DFT results

LaMn2O5 (space group Pbam) was studied in r²SCAN+U, where its F<sub>vib</sub> including zero-point energy at 50 K equals 69 meV per atom, its F<sub>vib</sub> including zero-point energy at 100 K equals 67 meV per atom, its F<sub>vib</sub> including zero-point energy at 200 K equals 60 meV per atom, its F<sub>vib</sub> including zero-point energy at 298 K equals 46 meV per atom, its F<sub>vib</sub> including zero-point energy at 600 K equals -34 meV per atom and its F<sub>vib</sub> including zero-point energy at 1000 K equals -196 meV per atom.
Within r2SCAN meta-GGA, ZnMgSi<sub>2</sub>P<sub>4</sub> (space group I-4) is found to have a linear thermal expansion coefficient α<sub>a</sub> at 300 K of 7.1 ×10⁻⁶ K⁻¹, an axial thermal expansivity (1/b)(db/dT) at 300 K of 7.1 ×10⁻⁶ K⁻¹ and a c-axis CTE at 300 K of 0.3 ×10⁻⁶ K⁻¹.